[r²SCAN] PtNiCu6 in C2/m, (010) surface, 5.5 Å film (remark: doubtful): density of states within about 0.2 eV of the Fermi energy = 0.537 states/eV per atom